DFT results

WC predicts that nickel (Ni) [No. 225] (antiferromagnetic order between adjacent (001) planes) (remark: doubtful: it includes the strain energy of another functional's geometry) has a ΔE relative to the ferromagnetic (FM) start of 59.99 meV per Ni atom.